orthorhombic Ti4Si3Ge (Cmmm), [010], [001] shear strain component = +1.2% by PBEsol => DOS within ~0.2 eV of EF 0.561 states/eV per atom, strain-induced change in total energy -0.034 meV atom⁻¹, tangential stress -0.047 GPa
4H-Ag, [0001], [11-20] shear strain component = +3% by SCC-DFTB (tight binding) (remark: doubtful: the differences between the cells may be largely numerical noise or rounding) => DOS within ~0.2 eV of EF 0.343 states/eV per atom
TaCoNiSi2 (I-4m2), on the lattice of HfCoNiSi2 by PBE => DOS within ~0.2 eV of EF 0.610 states/eV per atom, spin polarisation near the Fermi level -8.28 %, largest on-site spin moment 0.475 μ_B
GaAl (R-3m) by LDA => DOS within ~0.2 eV of EF 0.401 states/eV per atom, mean Fermi speed 14.23 10⁵ m/s
Nb2Se3Te, free-standing 2D crystal, biaxial in-plane strain ε = +3% by LDA => DOS within ~0.2 eV of EF 0.862 states/eV per atom
trigonal PbGeCS (P3m1), -1.5% (0001) biaxial strain by PBE+D3(BJ) (remark: doubtful) => DOS within ~0.2 eV of EF 0.127 states/eV per atom
cubic KLaPbNbO6 (F-43m), at 2.5 GPa by LDA (remark: doubtful) => DOS within ~0.2 eV of EF 0.287 states/eV per atom
tetragonal PdMg2Zn (P4/mmm) by PBE => DOS within ~0.2 eV of EF 0.292 states/eV per atom, mean Fermi speed 10.56 10⁵ m/s
cubic Ag2Cu3Se4 (P-43m), -0.8% (001) biaxial strain by LDA (remark: doubtful) => DOS within ~0.2 eV of EF 0.724 states/eV per atom
W2Mo2STe7, free-standing 2D crystal by rev-vdW-DF2 => DOS within ~0.2 eV of EF 0.259 states/eV per atom
hexagonal MoB2 (P63/mmc), +3% (11-20) biaxial strain by LAK => DOS within ~0.2 eV of EF 0.179 states/eV per atom
TiVO4 (Cmmm), +1% uniaxial strain along [001], other dimensions held by PW91 => DOS within ~0.2 eV of EF 0.507 states/eV per atom, spin polarisation near the Fermi level 97.88 %, largest on-site spin moment 0.918 μ_B